Q: What does DD-RSH-CAM give for Cl substituting for O in γ-BiB₃O₆ (space group P2₁/c) (site 4e at 0.23 0.58 0.94) (remark: further charges may be stable)?
A: The (+/0) defect level above the top of the valence band is 5.01 eV, the (+/0) defect level below the bottom of the conduction band is 1.04 eV, the (0/−) defect level above the top of the valence band is 6.02 eV and the (0/−) defect level below the bottom of the conduction band is 0.04 eV.

Task: estimate the DD-RSH-CAM result for Al substituting for Ge in AgCuHgGeS₄ (space group I-4).
Answer: (0/−) defect level above the top of the valence band 0.73 eV and (0/−) defect level below the bottom of the conduction band 0.61 eV